First-principles data

compound & space group & case & functional & result \\
\hline
Pb2HgO2Cl2 & C2/m & (110) surface, 7.3 Å film & LDA & valence band maximum below the vacuum level 6.74 eV \\
NbWAlC & P-3m1, No. 164 & neutral Al antisite on the Nb site, relative to the pure elements, supercell of 32 atoms & PBEsol & ΔE$_f$ 1.67 eV \\